According to GW (G₀W₀@HSE06), PbBr3 (C2/m, monoclinic) (+3.38% [100]/[010] shear strain) has a calculated minimum vertical band gap of 3.892 eV. At the HSE level, CdLiPTe4 (I-4, tetragonal) shows a calculated minimum vertical band gap of 1.885 eV.